First-principles data

| Crystal | Space group | Theory | Mixing energy relative to YCuO2 and GaCuO2 in the P63/mmc structure [meV/atom] |
|---|---|---|---|
| Cu4GaY3O8 | C2/m | r2SCAN | 72.74 |